Calculated properties

According to GGA-PBEsol, alpha-LiFeO2-type lithium indate (+3.6% biaxial strain in the (100) plane, other dimensions held) has a mean distance to the nearest neighbour of 2.186 Å, a shortest distance from O to its first shell of neighbours of 2.184 Å and a longest distance from O to its first shell of neighbours of 2.744 Å.
According to r²SCAN, 15R-carborundum has a calculated band gap of 2.34 eV. Measurements on it find a band gap of 3.0 eV (15R, indirect).
At the GGA-PBEsol level, Co2NiSi6 (No. 164) (-1.5% biaxial strain in the (0001) plane, other dimensions held) shows a density of states within about 0.2 eV of the Fermi level of 0.209 states/eV per atom, an energy relative to the unstrained cell of 8.510 meV/atom and a mean in-plane stress, positive in tension of -7.482 GPa.
At the PBE0 level, Sr2HfZrO6 (No. 87) shows a calculated smallest direct gap of 6.298 eV.